{"compound": "4H-SiC", "space_group": "P6_3mc, hexagonal", "system": "hydrogen-titanium pair (H_i–Ti_Si), 4H polytype, charge 0, spin 1/2, on the quasi-cubic site of Si, about Cs symmetry, nucleus: Si with 4 C at 1.88 to 1.91 Å, 3.39 Å from the atom with the most spin", "method": "DD-PBE0 on HSE06 geometries", "remark": "this charge is never the stable one; the isotropic part lacks core polarization", "isotropic ²⁹Si hyperfine coupling a [MHz]": -15.5, "axial ²⁹Si hyperfine coupling b (A∥ = a + 2b) [MHz]": -0.98}
{"compound": "Si", "system": "germanium-gold pair (Ge_Si–Au_Si), charge +1, spin 1, about Cs symmetry, nucleus: Si with 4 Si at 2.34 to 2.36 Å, 3.88 Å from the atom with the most spin, mean of 2 alike", "method": "r2SCAN on HSE06 geometries", "remark": "the ground state is unsure; the isotropic part lacks core polarization", "isotropic ²⁹Si hyperfine coupling a [MHz]": -7.23, "axial ²⁹Si hyperfine coupling b (A∥ = a + 2b) [MHz]": -2.06}
{"compound": "beta-Si3N4", "space_group": "P63/m", "system": "Cd on Si's site, charge -1, spin 1/2, about Cs symmetry, nucleus: Si with 4 N at 1.64 to 1.77 Å, 3.61 Å from the atom with the most spin, mean of 2 alike", "method": "DD-PBE0 on HSE06 geometries", "remark": "the isotropic part lacks core polarization", "isotropic ²⁹Si hyperfine coupling a [MHz]": 3.19, "axial ²⁹Si hyperfine coupling b (A∥ = a + 2b) [MHz]": -0.34}
{"compound": "alpha-quartz SiO2", "system": "lithium-boron pair (Li_i–B_Si), charge -1, spin 1/2, about C1 symmetry, nucleus: Si with 4 O at 1.66 to 1.75 Å and 1 Li at 2.60 Å, with the most spin", "method": "r2SCAN on HSE06 geometries", "remark": "this charge is never the stable one; the isotropic part lacks core polarization", "isotropic ²⁹Si hyperfine coupling a [MHz]": -732, "axial ²⁹Si hyperfine coupling b (A∥ = a + 2b) [MHz]": -34.5}